Simulation summary

r2SCAN-D4/SMD//B3LYP-D4 gives the aqueous cleavage of the Si-Si bond of SiH2(OH)-Si(OH)3 (a cluster model of silicon) by HF2⁻ (3 further explicit waters, etchant at 1 mol/L, associative path) (remark: this method missed its lab check; B3LYP-D4 and ωB97M-V disagree, so the saddle may be misplaced) a Gibbs free energy barrier at 25 °C (largest rise from the reactants or any preceding minimum) of 96.5 kJ/mol and a log10 of the reaction rate per bond in 1/s from the Eyring equation at 25 °C with 1 M etchant of -4.1.
LC-ωPBE-D3(BJ)/SMD//B3LYP-D4 gives the aqueous oxidation of the Si-Si bond of SiHF-Si on an edge of a ten-atom cage cut from silicon and capped with H, as on a (100) face (a cluster model of silicon) by peracetic acid (microsolvated by 3 additional H2O, c(etchant) = 1 mol/L, oxidation in multiple steps) (remark: this method missed its lab check; a structure keeps a stray imaginary mode) a Gibbs free energy barrier at 25 °C (largest rise from the reactants or any preceding minimum) of 86.8 kJ/mol and a log10 of the reaction rate per bond in 1/s from the Eyring equation at 25 °C with 1 M etchant of -2.4.
PBE0-D3(BJ)/SMD//B3LYP-D4 predicts that the hydrolytic cleavage by H₃O⁺(aq) of the Si–O bond in Si(NH₂)₂(OH)-OSiH₃ (a molecular model of SiO_xN_y) (3 extra explicit H2O, [etchant] = 1 M, associative pathway) (remark: this method missed its lab check; probably overstates the barrier, as another protonated group would leave first) has a Gibbs free energy barrier at 25 °C (largest rise from the reactants or any preceding minimum) of 61.9 kJ/mol and a log10 of the reaction rate per bond in 1/s from the Eyring equation at 25 °C with 1 M etchant of 1.9.
ωB97M-V/SMD//B3LYP-D4 predicts that the aqueous cleavage of the Zn-O bond of Zn(OH)(H2O)2-OZn(OH)(H2O)2 (a cluster model of an oxide of In, Ga, Zn or Sn, such as IGZO or ITO) by oxalic acid (explicit solvation by 3 further H2O, 1 mol dm⁻³ etchant, mechanism in which the metal first coordinates the new ligand) (remark: this method missed its lab check; the metal has fewer neighbors than in many solids, so may react far more easily than its film; the metal may hold too few waters; ωB97M-V's barriers on metals are below measured ones; forms with a further bridge, which can be much lower, were left out) has a Gibbs free energy barrier at 25 °C (largest rise from the reactants or any preceding minimum) of 29.0 kJ/mol and a log10 of the reaction rate per bond in 1/s from the Eyring equation at 25 °C with 1 M etchant of 7.7.
LC-ωPBE-D3(BJ)/SMD//B3LYP-D4 gives Si–Si bond cleavage in the silicon cluster model SiH₃-SiH₃ by HF in water (1 M etchant, 3 more waters treated explicitly, direct channel with no intermediate adduct, distinct from the lowest-lying path found) (remark: this method missed its lab check) a Gibbs free energy barrier at 25 °C (largest rise from the reactants or any preceding minimum) of 124.6 kJ/mol.
ωB97M-V/C-PCM//B3LYP-D4 predicts that ethylenediamine-promoted hydrolytic cleavage of the Si–N bond of Si(NHSiH₃)₃-NH₂ (a cluster representing silicon nitride) in water (3 extra explicit H2O, [etchant] = 1 M, associative pathway) (remark: this method missed its lab check; ωB97M-V's Si-N barriers are far below those from measured etch rates) has a Gibbs free energy barrier at 25 °C (largest rise from the reactants or any preceding minimum) of 70.3 kJ/mol and a log10 of the reaction rate per bond in 1/s from the Eyring equation at 25 °C with 1 M etchant of 0.5.
LC-ωPBE-D3(BJ)/SMD//B3LYP-D4 gives the aqueous oxidation of the Ge-H bond of Ge(GeH3)2F-H (a cluster model of germanium) by HO2⁻ (3 further explicit waters, etchant at 1 mol/L, multistep oxidation) (remark: this method missed its lab check; ωB97M-V's barriers for Ge and SiGe are far above those from measured etch rates) a Gibbs free energy barrier at 25 °C (largest rise from the reactants or any preceding minimum) of 142.2 kJ/mol and a log10 of the reaction rate per bond in 1/s from the Eyring equation at 25 °C with 1 M etchant of -12.1.
r2SCAN-D4/SMD//B3LYP-D4 gives the Si(SiH₃)₂(OH)-SiH₃ + HO₂⁻ reaction in water (Si–Si bond oxidation, silicon cluster model) (microsolvated by 3 additional H2O, c(etchant) = 1 mol/L, oxidation in multiple steps) (remark: this method missed its lab check) a Gibbs free energy barrier at 25 °C (largest rise from the reactants or any preceding minimum) of 37.4 kJ/mol and a log10 of the reaction rate per bond in 1/s from the Eyring equation at 25 °C with 1 M etchant of 6.2.
ωB97M-V/C-PCM//B3LYP-D4 predicts that the silicon nitride wet-etch step in which H2O cleaves the Si-N bond of the model cluster Si(NH₂)₃-NHSi(NH₂)₃ in aqueous solution (+3 explicit H2O, pure H2O, associative) (remark: this method missed its lab check; ωB97M-V's Si-N barriers are far below those from measured etch rates) has a Gibbs free energy barrier at 25 °C (largest rise from the reactants or any preceding minimum) of 76.1 kJ/mol and a log10(k_Eyring/s⁻¹) per bond at 25 °C in pure water of -0.5.
PBE0-D3(BJ)/SMD//B3LYP-D4 predicts that the aqueous cleavage of the Ti-N bond of Ti(OH)3-NHTi(OH)3 (a cluster model of the oxidised surface of a nitride of Ti) by NH2OH (by its O) (explicit solvation by 3 further H2O, 1 mol dm⁻³ etchant, mechanism in which the metal first coordinates the new ligand) (remark: this method missed its lab check; rough, as its top isn't a saddle; the metal has fewer neighbors than in many solids, so may react far more easily than its film; the metal may hold too few waters; ωB97M-V's barriers on metals are below measured ones; forms with a further bridge, which can be much lower, were left out) has a Gibbs free energy barrier at 25 °C (largest rise from the reactants or any preceding minimum) of 35.0 kJ/mol and a log10 of the reaction rate per bond in 1/s from the Eyring equation at 25 °C with 1 M etchant of 6.7.
r2SCAN-D4/SMD//B3LYP-D4 predicts that the aqueous cleavage of the Si-Si bond of SiH2(OH)-SiH2PH2 (a cluster model of phosphorus-doped silicon) by water (3 additional explicit water molecules, pure water, direct pathway without an adduct) (remark: this method missed its lab check) has a Gibbs free energy barrier at 25 °C (largest rise from the reactants or any preceding minimum) of 100.3 kJ/mol and a log10(k_Eyring/s⁻¹) per bond at 25 °C in pure water of -4.8.
LC-ωPBE-D3(BJ)/SMD//B3LYP-D4 gives the aqueous cleavage of the Si-N bond of Si(OH)3-NHSiH3 (a cluster model of silicon nitride) by water (3 further explicit waters, in pure water, an alternative to the lowest path found, associative path) (remark: this method missed its lab check; ωB97M-V's Si-N barriers are far below those from measured etch rates) a Gibbs free energy barrier at 25 °C (largest rise from the reactants or any preceding minimum) of 89.6 kJ/mol.
PBE0-D3(BJ)/SMD//B3LYP-D4 gives the aqueous cleavage of the In-Sb bond of In(OH)2(H2O)-SbH2 (a cluster model of InSb) by HCl (3 further explicit waters, etchant at 1 mol/L, its parts already together, a path on which the metal first binds the new group) (remark: this method missed its lab check; the metal has fewer neighbors than in many solids, so may react far more easily than its film; the metal may hold too few waters; ωB97M-V's barriers on metals are below measured ones) a Gibbs free energy barrier at 25 °C (largest rise from the reactants or any preceding minimum) of 128.3 kJ/mol and a log10 of the reaction rate per bond in 1/s from the Eyring equation at 25 °C with the preassociated etchant complex at 1 M of -9.7.
r2SCAN-D4/SMD//B3LYP-D4 predicts that the Si-N hydrolysis reaction, assisted by H₂PO₄⁻, in aqueous etching of silicon nitride (modeled as a Si(NH₂)₂(OH)-NHSiH₃ cluster) (3 extra explicit H2O, [etchant] = 1 M, associative alternative to the lowest pathway found) (remark: this method missed its lab check; ωB97M-V's Si-N barriers are far below those from measured etch rates) has a Gibbs free energy barrier at 25 °C (largest rise from the reactants or any preceding minimum) of 37.7 kJ/mol.
ωB97M-V/C-PCM//B3LYP-D4 gives aqueous Ti-O scission with HF₂⁻ as the etching species (TiF₃-OTi(OH)₃ cluster for TiO₂) (explicit solvation by 3 further H2O, 1 mol dm⁻³ etchant, mechanism in which the metal first coordinates the new ligand) (remark: this method missed its lab check; the metal has fewer neighbors than in many solids, so may react far more easily than its film; the metal may hold too few waters; ωB97M-V's barriers on metals are below measured ones; forms with a further bridge, which can be much lower, were left out) a Gibbs free energy barrier at 25 °C (largest rise from the reactants or any preceding minimum) of 45.7 kJ/mol and a log10 of the reaction rate per bond in 1/s from the Eyring equation at 25 °C with 1 M etchant of 4.8.
ωB97M-V/C-PCM//B3LYP-D4 gives the aqueous cleavage of the Ge-Ge bond of GeH2(GeH3)-GeH3 (a cluster model of germanium) by HF with HCl (3 further explicit waters, etchant at 1 mol/L, its parts already together, an alternative to the lowest path found, dissociative path) (remark: this method missed its lab check; rough, as a constrained structure stands in for a saddle; ωB97M-V's barriers for Ge and SiGe are far above those from measured etch rates) a Gibbs free energy barrier at 25 °C (largest rise from the reactants or any preceding minimum) of 189.1 kJ/mol.
ωB97M-V/C-PCM//B3LYP-D4 gives the aqueous oxidation of the Si-Sb bond of SiH2(OH)-SbH2 (a cluster model of antimony-doped silicon) by H2O2 (concerted oxidation pathway, an alternative to the lowest one located, 3 additional explicit waters, etchant concentration 1 mol/L) (remark: this method missed its lab check) a Gibbs free energy barrier at 25 °C (largest rise from the reactants or any preceding minimum) of 103.0 kJ/mol.
r2SCAN-D4/SMD//B3LYP-D4 predicts that the aqueous cleavage of the B-O bond of [B(OH)3-OSiH3]⁻ (a cluster model of borosilicate glass) by acid hydrolysis with H3O⁺ (3 additional explicit water molecules, 1 M etchant, dissociative pathway) (remark: this method missed its lab check) has a Gibbs free energy barrier at 25 °C (largest rise from the reactants or any preceding minimum) of 34.8 kJ/mol and a log10 of the reaction rate per bond in 1/s from the Eyring equation at 25 °C with 1 M etchant of 6.7.
LC-ωPBE-D3(BJ)/SMD//B3LYP-D4 gives the aqueous oxidation of the Si-Si bond of Si(SiH3)(OH)2-SiH3 (a cluster model of silicon) by peracetic acid (3 further explicit waters, etchant at 1 mol/L, an alternative to the lowest path found, multistep oxidation) (remark: this method missed its lab check; rough, as a constrained structure stands in for a saddle) a Gibbs free energy barrier at 25 °C (largest rise from the reactants or any preceding minimum) of 95.6 kJ/mol.
LC-ωPBE-D3(BJ)/SMD//B3LYP-D4 gives the wet-etch step in which aqueous H₃O⁺ breaks the Si-Cl bond of SiH₂(SiH₃)-Cl (a model cluster for silicon previously etched with a halogen) by acid hydrolysis (3 extra explicit H2O, [etchant] = 1 M, associative pathway) (remark: this method missed its lab check; probably too high, as the hydronium must stay beside the bond) a Gibbs free energy barrier at 25 °C (largest rise from the reactants or any preceding minimum) of 68.7 kJ/mol and a log10 of the reaction rate per bond in 1/s from the Eyring equation at 25 °C with 1 M etchant of 0.8.
LC-ωPBE-D3(BJ)/SMD//B3LYP-D4 gives HF-induced Si–Cl bond rupture in SiCl(OH)₂-Cl in aqueous media (3 extra explicit H2O, [etchant] = 1 M, associative pathway) (remark: this method missed its lab check) a Gibbs free energy barrier at 25 °C (largest rise from the reactants or any preceding minimum) of 46.9 kJ/mol and a log10 of the reaction rate per bond in 1/s from the Eyring equation at 25 °C with 1 M etchant of 4.6.
ωB97M-V/C-PCM//B3LYP-D4 predicts that the SiON wet-etch step in which HF₂⁻ cleaves the Si-O bond of the model cluster SiF₃-OSi(NH₂)₃ in water (3 extra explicit H2O, [etchant] = 1 M, associative pathway) (remark: this method missed its lab check) has a Gibbs free energy barrier at 25 °C (largest rise from the reactants or any preceding minimum) of 61.1 kJ/mol and a log10 of the reaction rate per bond in 1/s from the Eyring equation at 25 °C with 1 M etchant of 2.1.
LC-ωPBE-D3(BJ)/SMD//B3LYP-D4 predicts that the aqueous cleavage of the Si-C bond of Si(OH)3-CH2SiH3 (a cluster model of SiC or SiCO) by water (helped by ethylenediamine) (3 extra explicit H2O, [etchant] = 1 M, associative alternative to the lowest pathway found) (remark: this method missed its lab check) has a Gibbs free energy barrier at 25 °C (largest rise from the reactants or any preceding minimum) of 140.4 kJ/mol.
ωB97M-V/SMD//B3LYP-D4 gives the aqueous oxidation of the Si-Si bond of SiH2(OH)-SiH2OH (a cluster model of silicon) by H2O2 (3 further explicit waters, etchant at 1 mol/L, multistep oxidation) (remark: this method missed its lab check) a Gibbs free energy barrier at 25 °C (largest rise from the reactants or any preceding minimum) of 88.5 kJ/mol, a log10 of the reaction rate per bond in 1/s from the Eyring equation at 25 °C with 1 M etchant of -2.7 and a log_10 of the per-bond second-order Eyring rate constant (M⁻¹ s⁻¹) at 25 °C in the dilute limit of -2.7.
LC-ωPBE-D3(BJ)/SMD//B3LYP-D4 predicts that Si–N bond cleavage in Si(NH₂)₂F-NHSiH₃ (silicon nitride cluster model) via acid hydrolysis with aqueous H₃O⁺ (6 extra explicit H2O, [etchant] = 1 M, associative alternative to the lowest pathway found) (remark: this method missed its lab check; ωB97M-V's Si-N barriers are far below those from measured etch rates) has a Gibbs free energy barrier at 25 °C (largest rise from the reactants or any preceding minimum) of 30.9 kJ/mol.
ωB97M-V/SMD//B3LYP-D4 predicts that Si–O bond cleavage in SiF₃-OSiF₃ (a cluster model of SiO₂) by F⁻ in aqueous solution (3 extra explicit H2O, [etchant] = 1 M, associative pathway) (remark: this method missed its lab check) has a Gibbs free energy barrier at 25 °C (largest rise from the reactants or any preceding minimum) of 41.1 kJ/mol and a log10 of the reaction rate per bond in 1/s from the Eyring equation at 25 °C with 1 M etchant of 5.6.
ωB97M-V/SMD//B3LYP-D4 predicts that the aqueous oxidation of the Si-Si bond of SiH(SiH3)2-SiH3 (a cluster model of silicon) by peracetic acid with HF (concerted oxidation pathway, 3 extra explicit waters, 1 mol L⁻¹ pre-associated etchant) (remark: this method missed its lab check) has a Gibbs free energy barrier at 25 °C (largest rise from the reactants or any preceding minimum) of 119.1 kJ/mol and a log10 of the reaction rate per bond in 1/s from the Eyring equation at 25 °C with the preassociated etchant complex at 1 M of -8.1.
PBE0-D3(BJ)/SMD//B3LYP-D4 gives the aqueous cleavage of the Si-O bond of Si(OSiH3)(OH)2-OSiH3 (a cluster model of SiO2) by acid hydrolysis with H3O⁺ (3 further explicit waters, etchant at 1 mol/L, associative path) (remark: this method missed its lab check; probably too high, as the hydronium must stay beside the bond) a Gibbs free energy barrier at 25 °C (largest rise from the reactants or any preceding minimum) of 87.3 kJ/mol and a log10 of the reaction rate per bond in 1/s from the Eyring equation at 25 °C with 1 M etchant of -2.5.
ωB97M-V/SMD//B3LYP-D4 predicts that aqueous Ge-Sn scission with HF₂⁻ as the etching species (GeH₂(OH)-SnH₃ cluster for GeSn) (3 additional explicit water molecules, 1 M etchant, direct pathway without adduct formation) (remark: this method missed its lab check) has a Gibbs free energy barrier at 25 °C (largest rise from the reactants or any preceding minimum) of 105.5 kJ/mol, a log10 of the reaction rate per bond in 1/s from the Eyring equation at 25 °C with 1 M etchant of -5.7 and a log_10 of the per-bond second-order Eyring rate constant (M⁻¹ s⁻¹) at 25 °C in the dilute limit of -5.7.
LC-ωPBE-D3(BJ)/SMD//B3LYP-D4 gives HCl attack on an InCl₂(H₂O)-SbH₂ cluster representing InSb with In–Sb bond rupture in aqueous medium (pathway via initial coordination of the entering group to the metal, an alternative to the lowest one located, 3 additional explicit waters, preassembled etchant at 1 mol/L) (remark: this method missed its lab check; the metal has fewer neighbors than in many solids, so may react far more easily than its film; the metal may hold too few waters; ωB97M-V's barriers on metals are below measured ones) a Gibbs free energy barrier at 25 °C (largest rise from the reactants or any preceding minimum) of 74.7 kJ/mol.
ωB97M-V/C-PCM//B3LYP-D4 predicts that the aqueous cleavage of the Si-N bond of Si(NHSiH3)3-NH2 (a cluster model of silicon nitride) by water (helped by acetic acid) (3 extra explicit H2O, [etchant] = 1 M, associative alternative to the lowest pathway found) (remark: this method missed its lab check; ωB97M-V's Si-N barriers are far below those from measured etch rates) has a Gibbs free energy barrier at 25 °C (largest rise from the reactants or any preceding minimum) of 52.4 kJ/mol.
ωB97M-V/SMD//B3LYP-D4 predicts that In–N bond scission in In(OH)F(H₂O)-NHIn(OH)₂(H₂O), a molecular model of InN, via acidic hydrolysis with H₃O⁺ in water (3 additional explicit water molecules, 1 M etchant, hydrolysis) (remark: this method missed its lab check; the metal has fewer neighbors than in many solids, so may react far more easily than its film; the metal may hold too few waters; ωB97M-V's barriers on metals are below measured ones; forms with a further bridge, which can be much lower, were left out) has a Gibbs free energy barrier at 25 °C (largest rise from the reactants or any preceding minimum) of 75.7 kJ/mol and a log10 of the reaction rate per bond in 1/s from the Eyring equation at 25 °C with 1 M etchant of -0.5.